| Formula | Space group | Case | Functional | Remark | Substitution energy [eV] |
|---|---|---|---|---|---|
| MgNi2Cu3 | P6/mmm | Zn substituting for Mg, 1 in 6 | SevenNet-0 (machine-learned potential) | - | 0.60 |
| ordered ScTa0.5Nb0.5O4 | C2 | N replacing O (N_O) (site 4 of 4), 1 in 32 | HSE06 | - | 5.48 |
| fergusonite GdTaO4 | C2/c | Ru replacing Ta (Ru_Ta), 1 in 4 | HSE06 | - | 8.04 |
| CdHg4Zn2Te7 | Imm2 | Se replacing Te (Se_Te) (site 3 of 7), 1 in 14 | HSE06 | doubtful: it includes the strain energy of another functional's geometry | -0.17 |
| ordered Mg0.6Hg0.4Se | I-4m2 | P replacing Se (P_Se) (next to 4 Hg), 1 in 25 | r2SCAN+rVV10 | doubtful | 1.48 |
| In3S4 | P-1 | P replacing S (P_S) (5-fold site), 1 in 20 | BEEF-vdW | doubtful: the cells may differ in a second way, such as a distortion that only some of them made, so their differences needn't come from the stated change | 0.74 |
| ilmenite NiTiO3 | R-3 | Rh replacing Ti (Rh_Ti), 1 in 8 | r2SCAN | not the ground state | 7.68 |
| Ba4SbSe2Br | I4/mmm | P replacing Se (P_Se), 1 in 8 | r2SCAN | - | 2.97 |